Calculated properties

* NiBa3O4 (R-3c), ε_[11-20] = +2.4%, uniaxial: MACE-MPA-0+D3(BJ) (machine-learned potential) energy relative to the unstrained cell 2.999 meV/atom, uniaxial stress, positive in tension 2.035 GPa